{"compound": "dried amorphous SiO2, with strained, exposed Si and 1.4 free OH per nm²", "system": "reaction SiH3Cl → SiH3* + Cl*, 1.45 nm² cell, gas at 10 Pa", "method": "transition-state theory on optB88-vdW//r²SCAN+rVV10", "remark": "r2SCAN+rVV10 missed its lab check on sticking probabilities; one patch of a glass that a learned potential made; the slab has a lower form", "Arrhenius activation energy of the reaction from the adsorbed state (250 °C) [eV]": 0.63, "log10 of the rate constant of the reaction from the adsorbed state in s⁻¹ (250 °C)": 5.8, "log10 of the reverse rate constant in s⁻¹ (250 °C)": -15.9, "log10 of the reaction probability per collision (250 °C)": -5.6}